| Compound | Symmetry | Functional | Volume [Å³ per atom] |
|---|---|---|---|
| MgAl2HfO6 | R3 | r²SCAN | 9.7 |
| In4SeS3 | P1 | r²SCAN+D3(BJ) | 24.6 |
| NbNi$_{4}$Al$_{5}$ | P4/mmm, No. 123 | PBEsol | 12.6 |
| MgYAl$_{4}$ | P-3m1, No. 164 | PET-OMat-S (machine-learned potential) | 19.5 |